| crystal | case | theory | remark | q_Bader of the reacting C atom at the transition state [e] | q_Bader of the reacting H atom at the transition state [e] |
|---|---|---|---|---|---|
| methylated amorphous SiO2 as a model for SiOCH, with 2.8 Si–CH3 nm⁻² and 1.4 OH nm⁻² | reaction [C4H11NSi]H* + RuO4 → [C4H11NSi]ORuO2(OH)* at a full inhibitor layer of bis(dimethylamino)dimethylsilane (bound by SiMe2(NMe2)2 + H* → SiC4H12N* + C2H7N; 0.7 per nm²), A = 1.45 nm² per cell | r²SCAN+rVV10 | one patch of a glass that a learned potential made; the slab may have a lower form | 0.38 | 0.32 |
| bare W(110) slab | reaction Hf(OiPr)4 → C12H27HfO4* + H* (by C-H scission; Hf(OiPr)4 = tetraisopropoxohafnium) at a full inhibitor layer of bis(dimethylamino)dimethylsilane (bound by SiMe2(NMe2)2 → SiC4H12N* + C2H6N*; 1.3 per nm²), A = 1.48 nm² per cell | r²SCAN+rVV10 | an unconfirmed saddle; the inhibitors move aside, over an unknown barrier | -0.25 | -0.15 |